Q: What does PBEsol give for the (110) surface plane of monoclinic LaZnAl (C2/m, No. 12) (11.8 Å film)?
A: The surface energy γ is 1.40 J/m².

Q: What does r2SCAN give for V_Hf^0 in trigonal HfTiSi (P31m, No. 157) (27-atom cell)?
A: The mean radial displacement of the defect's first coordination shell (positive outward) is -0.020 Å and the maximum host-atom displacement Δr_max is 0.133 Å.

Task: estimate the r2SCAN result for monoclinic ZrTi3Mo4Ge4 (Pm, No. 6).
Answer: average bond length from Zr to its 15 closest atoms 3.088 Å and average bond length from Ti to its 15 closest atoms 3.056 Å

Task: estimate the r²SCAN+rVV10 result for the (110) surface plane of cubic NaBa2RuO6 (Fm-3m, No. 225) (8.7 Å film).
Answer: calculated Eg 0.00 eV

Task: estimate the optB86b-vdW result for TiS (P63/mmc) (remark: doubtful: it includes the strain energy of another functional's geometry).
Answer: E_f -1.63 eV per atom
As measured, TiS (P63/mmc) has a formation enthalpy of -1.41 eV/atom (298 K).

Task: estimate the HSE06 result for hexagonal CaVGe3 (P6_3/mmc, No. 194).
Answer: calculated Eg 0.00 eV

Q: What does LDA give for the (111) surface plane of cubic In3Sn (Pm-3m, No. 221) (5.4 Å film) (remark: doubtful)?
A: The N(E) within ~0.2 eV of EF is 0.413 states/eV per atom.

Task: estimate the HSE06 result for V_Nb^0 in cubic ZrNbAl4 (F-43m, No. 216) (24-atom cell).
Answer: N(E) within ~0.4 eV of EF 0.449 states/eV per atom

Q: What does HISS give for the (100) surface of LaPtGe3 (P2/m) (12.7 Å film)?
A: The work function Φ is 4.23 eV.

Task: estimate the PBEsol result for the (0001) surface plane of hexagonal CdO (P6_3/m, No. 176) (3.7 Å film).
Answer: CBM depth below vacuum 4.43 eV

Task: estimate the HSEsol result for the (100) surface plane of orthorhombic Cd2STe (Pmn2_1, No. 31) (6.5 Å film).
Answer: CBM depth below vacuum 3.71 eV

Task: estimate the PBEsol result for the (110) surface plane of cubic TiCrIrZn (F-43m, No. 216) (10.7 Å film).
Answer: surface energy γ 2.45 J/m²